Calculated properties

formula, case, method, remark, electrostatic potential difference (vacuum above minus vacuum below) [mV], rigid-layer shear mode frequency [cm-1], rigid-layer breathing mode frequency [cm-1]
bilayer of GaSe-type Ga2SSe (S-Ga-Ga-Se from the bottom) on GaS in AbbA BccB stacking, "stacking written from the bottom layer up, anion sites capitalized, lattice mismatch fully accommodated by strain", rev-vdW-DF2, not checked against measurements, 236.5, 15.7, 28.7